First-principles data

When monoclinic mercury vanadium chloride (HgV₂Cl₄) (C2/m) is calculated with HSE, the calculated smallest direct gap is 3.29 eV and the calculated band-gap energy (incl. SOC) is 3.26 eV. When rhombohedral Cs₂Zr(IO₃)₆ (R-3) is calculated with r²SCAN, the calculated smallest direct gap is 4.06 eV and the calculated band-gap energy (incl. SOC) is 3.82 eV. We ran HSE on rhombohedral cesium palladium platinum oxide (Cs₂PdPt₃O₆) (R-3m) and found that its calculated smallest direct gap is 1.44 eV, its calculated band-gap energy (incl. SOC) is 0.78 eV and its calculated minimum direct band gap with spin-orbit coupling is 1.31 eV. When tetragonal Cs₂TiBr₂F₄ (I4/mmm) is calculated with HSE, the calculated smallest direct gap is 4.11 eV, the calculated band-gap energy (incl. SOC) is 3.99 eV and the calculated minimum direct band gap with spin-orbit coupling is 4.02 eV. We ran HSE on rhombohedral potassium bismuth plutonium sulfide (K₃Bi₃PuS₈) (R-3m) and found that its calculated smallest direct gap is 1.87 eV. When orthorhombic (NH₄)₃Ta₂(NH)₃Cl₇ (Cmcm) is calculated with HSE, the calculated smallest direct gap is 3.35 eV, the calculated band-gap energy (incl. SOC) is 3.28 eV and the calculated minimum direct band gap with spin-orbit coupling is 3.29 eV. Measurements on PtS2 (P-3m1) find a band gap of 0.95 eV (layer-type structure). When monoclinic platinum(IV) sulfide (P2₁/c) is calculated with HSE, the calculated smallest direct gap is 2.50 eV, the calculated band-gap energy (incl. SOC) is 2.37 eV and the calculated minimum direct band gap with spin-orbit coupling is 2.45 eV. We ran HSE on Ba7B4S13 (C2/c) and found that its calculated smallest direct gap is 3.40 eV and its calculated band-gap energy (incl. SOC) is 3.39 eV.